Computed values

| crystal | space group | case | method | remark | result |
|---|---|---|---|---|---|
| AgInSn | I4mm | - | r²SCAN+SOC | - | volume 22.9 A^3/atom |
| In4AsP3 | No. 221 | - | r2SCAN meta-GGA | - | ΔEf -0.11 eV atom⁻¹ |
| WSrBa2O6 | No. 225 | same cell size and shape as Ba2CaWO6 | r2SCAN meta-GGA | - | lowest zone-centre optic mode frequency (negative when imaginary) -156.8 cm^-1; average high-frequency dielectric constant 4.174; n∞ (orientational average) 2.043; linear birefringence (e-ray index minus o-ray index) 0.000 |
| Zn3Cd3S2Se4 | No. 156 | - | DFT (PBEsol) | without LO-TO splitting | highest optical phonon frequency at Γ 316 cm^-1 |